Simulation summary

Calculations on an O atom (of a hydroxyl; neighbours Zn at 1.94 Å (which has 4 O), Ga at 1.94 Å (5 O); H at 0.994 Å; 0.99 Å from the defect) at interstitial H (charge -1; as a hydroxyl; nearest metals Zn at 2.4 Å, Ga at 2.5 Å, Ga at 2.7 Å, Zn at 2.9 Å and Zn at 2.9 Å) in amorphous form of InGaZnO$_{4}$ with LAK ΔSCF on r2SCAN geometries (remark: a learned potential made the glass; it may ionize in a larger cell; metals trap two of the electrons, and in HSE06 such forms are almost never as stable as charge +1; without the cell's charged background, about 0.2 eV higher per unit of positive charge) yield a core-level O 1s binding-energy shift (relative to its element's mean in the defect-free film) of 1.13 eV.